Simulation summary

orthorhombic Zn2CdWO6 (Imm2, orthorhombic); PBEsol; lowest optical phonon at the zone centre (negative if imaginary) -121.5 cm⁻¹
rhombohedral MgZrN2 (R-3m, rhombohedral); PBEsol; lowest optical phonon at the zone centre (negative if imaginary) 169.3 cm⁻¹; mean electronic relative permittivity 8.819; long-wavelength refractive index (mean over directions) 2.970; birefringence (extraordinary less ordinary index) -0.461
NiAuCo2In2 (P3m1); SevenNet-0 (machine-learned potential); lowest optical phonon at the zone centre (negative if imaginary) 47.17 cm⁻¹
GeSSe, two-dimensional structure; SevenNet-0 (machine-learned potential); lowest optical phonon at the zone centre (negative if imaginary) 98.36 cm⁻¹